* orthorhombic copper(II) oxide (space group Cmce): DFT (r2SCAN) (remark: doubtful) density of electronic states g(E) within roughly 0.2 eV on either side of the Fermi level 0.770 states/eV per atom